Simulation summary

Compound & Symmetry & Case & Theory & Remark & Result \\
\hline
SiC & P6_3mc, no. 186 & Sc_Si at the C-core 30° Shockley partial in the basal plane, 4H polytype, Burgers vector 1/3⟨1-100⟩, line along ⟨11-20⟩, glide plane (0001), core structure: glide set, with its core atoms paired along the line, one defect per 12.3 Å of line & HSE06 on r2SCAN geometries & the same calculation in r2SCAN missed its lab check in Si & Eb to the dislocation (q = -1, Eb > 0 attractive) 0.96 eV; Eb to the dislocation (q = 0, Eb > 0 attractive) 1.73 eV \\
InP & F-43m, no. 216 & copper interstitial at the In-core Lomer edge dislocation, Burgers vector 1/2⟨110⟩, line along ⟨110⟩, glide plane (001), core structure: 5/7 ring, one defect per 16.7 Å of line & r2SCAN & this method missed its lab check in Si; includes the potential of a charged line, which depends on the cell; the crystal between the cell's cores is strongly sheared & Eb to the dislocation (q = +1, Eb > 0 attractive) 0.62 eV \\
Si & Fd-3m, no. 227 & substitutional Hf on the Si site at a perfect 60° dislocation, Burgers vector 1/2⟨110⟩, line along ⟨110⟩, glide plane (111), core structure: glide set, with a 5/7 ring and its core atoms paired along the line, one defect per 15.4 Å of line & r2SCAN & this method missed its lab check & Eb to the dislocation (Eb > 0 attractive), EF − E_VBM = 0.21 eV 1.51 eV; Eb to the dislocation (Eb > 0 attractive), EF − E_VBM = 0.34 eV 1.51 eV \\
GaAs & F-43m, no. 216 & Ni_i at the core of the undissociated screw dislocation, Burgers vector 1/2⟨110⟩, line along ⟨110⟩, core structure: glide set, reconstructed with a double period, one defect per 16.0 Å of line & HSE06 on r2SCAN geometries & the same calculation in r2SCAN missed its lab check in Si & Eb to the dislocation (Eb > 0 attractive), EF − E_VBM = 0.17 eV 0.73 eV; Eb to the dislocation (Eb > 0 attractive), EF − E_VBM = 1.16 eV 1.16 eV \\
Ag & Fm-3m, no. 225 & Pt_Ag at the 1/2⟨110⟩ edge dislocation, b = 1/2⟨110⟩, line direction ⟨112⟩, slip plane (111), defect spacing of 9.9 Å along the line & RPBE on PBEsol geometries & the same calculation in r2SCAN missed its lab check & Eb to the dislocation, positive if attractive 0.03 eV \\